Calculated properties

formula, case, method, remark, upper bound on log10(k∞/cm³ molecule⁻¹ s⁻¹) at 100 °C, upper bound on log10(k∞/cm³ molecule⁻¹ s⁻¹) at 200 °C, upper bound on log10(k∞/cm³ molecule⁻¹ s⁻¹) at 300 °C, upper bound on log10(k∞/cm³ molecule⁻¹ s⁻¹) at 400 °C
gas-phase formation of Sc(CH3O)3 and HBr from Sc(CH3O)2Br and CH3OH by protonolysis, -, collision-limit rate theory on PBE0-D3(BJ)//ωB97X-D3(BJ), "the same calculation in ωB97M-V missed its lab check on rates; no saddle was found, and the real rate may be far lower", -17.2, -15.6, -14.6, -13.9
bimolecular gas-phase exchange HfH2I2 + BH3 → HfH3I + BH2I, -, collision-limit rate theory on PW6B95-D3(BJ)//ωB97X-D3(BJ), "not checked against measurements; no saddle was found, and the real rate may be far lower; one step's saddle wasn't found in DFT; the pair may be trapped as a complex", -26.9, -23.0, -20.5, -18.6
ligand exchange between YCl3 and SiH3N(CH3)2 to give Y(N(CH3)2)Cl2 and SiH3Cl in the gas phase, -, collision-limit rate theory on r2SCAN-D4//ωB97X-D3(BJ), "not checked against measurements; no saddle was found, and the real rate may be far lower; the pair may be trapped as a complex", -18.7, -16.9, -15.6, -14.8
gas-phase protolysis Cu(acac)2 + CH3CH(CH3)OH → Cu(CH3CH(CH3)O)(acac) + Hacac, "Hacac: acetylacetone (enol), acac: acetylacetonate", collision-limit rate theory on PBE0-D3(BJ)//ωB97X-D3(BJ), "the same calculation in ωB97M-V missed its lab check on rates; no saddle was found, and the real rate may be far lower", -21.2, -18.5, -16.8, -15.5
the gas-phase protolysis TiH2I2 + H2 → TiH3I + HI, -, collision-limit rate theory on CCSD(T)//ωB97X-D3(BJ), "the same calculation in ωB97M-V missed its lab check on rates; no saddle was found, and the real rate may be far lower", -36.0, -30.1, -26.3, -23.6
the gas-phase ligand exchange TiHCpCl2 + AlH3 → TiH2CpCl + AlH2Cl, -, collision-limit rate theory on PW6B95-D3(BJ)//ωB97X-D3(BJ), "not checked against measurements; no saddle was found, and the real rate may be far lower; the pair may be trapped as a complex", -12.7, -11.8, -11.1, -10.6